Q: What does SG4 give for a neutral Mo vacancy defect (site 5 of 8) in monoclinic Mo$_8$P$_5$ [Pm] (26 atoms per supercell)?
A: The mean density of states in a window of roughly ±0.4 eV centred on E$_F$ is 0.600 states/eV per atom.